Simulation summary

PET-OMat-S (machine-learned potential) run on MgTiNi2Sb2 (I-42d) finished: GH = 59.11 GPa, aggregate Young's modulus Y (VRH) = 149.2 GPa, c11 = 181.6 GPa, c12 = 66.82 GPa, c13 = 65.36 GPa, c33 = 180.5 GPa